DFT results

GaP (space group F-43m), substitutional Si on the P site at a perfect screw dislocation, Burgers vector 1/2⟨110⟩, line along ⟨110⟩, core structure: glide set, reconstructed with a double period, one defect per 15.4 Å of line by DFT-r2SCAN -> nearest-neighbor distance of Si in bulk, q = -1 2.35 Å, net charge on the silicon atom from Löwdin population analysis, for the bulk defect with total charge -1 -0.08 e